* CePd2Zn3 (space group #191): PBEsol+SOC total magnetic moment per atom 0.15 μB per atom
* ScPd6Pb2 (space group P-62m): HSE06 heat of formation -0.64 eV per atom
* Nb2RuIrO8 (space group #44): TPSS DOS within ~0.4 eV of E_F 0.248 states/eV per atom, spin polarization around the Fermi energy -28.97 %, largest local magnetic moment (spin contribution) 0.633 μB
* CaBi2O6 (space group #162), +0.5% isotropic strain within the (10-10) plane: r2SCAN atomic volume 14.9 Å³/atom
* Cr6Al2GaB6 (space group C2/m): OFR2 DOS within ~0.4 eV of E_F 0.628 states/eV per atom
* Mg4Pt2GaGe (space group #187): MACE-MPA-0 (machine-learned potential) heat of formation -0.62 eV per atom
* YAlO2S (space group #99), -2.4% isotropic strain within the (001) plane: HSE06 calculated band gap 4.64 eV
* Ge2Zn2SeTe3 (space group #156): LDA (remark: doubtful: it includes the strain energy of another functional's geometry) heat of formation -0.04 eV per atom
* C2H6Zn (space group P21/c): r²SCAN+rVV10 (remark: doubtful) hole effective mass (harmonic mean over directions) 2.273 m₀
* CoGeO3 (space group #155), spin-unpolarized: r2SCAN calculated band gap 0.00 eV
* Mn2Fe3Ge (space group #194): r2SCAN compression modulus 120 GPa
* MnCo4Pt (space group #10), uniaxially strained by +1.5% along [100]: MACE-MPA-0 (machine-learned potential) atomic volume 12.5 Å³/atom
* IrNi5 (space group P-62m), -0.75% biaxial strain in the (0001) plane: MACE-MPA-0 (machine-learned potential) atomic volume 11.5 Å³/atom
* Nb4CrFeB4 (space group #83): PBEsol+SOC total magnetic moment per atom 0.16 μB per atom
* Li2TaNbO6 (space group #146): PBEsol hole effective mass (harmonic mean over directions) 2.033 m₀
* Hf4N (space group #64), P = 5 GPa: PBEsol DOS within ~0.2 eV of E_F 0.619 states/eV per atom